Computed values

ReZrS₄, neutral V_Re in a sheet, relative to the pure elements, supercell of 36 atoms by PBEsol => formation energy 3.9 eV
cubic ZnCdSc₄O₈ (space group F-43m), neutral V_O (next to 1 Cd and 3 Sc), relative to the pure elements, supercell of 28 atoms by LDA (remark: doubtful: it includes the strain energy of another functional's geometry) => formation energy 5.2 eV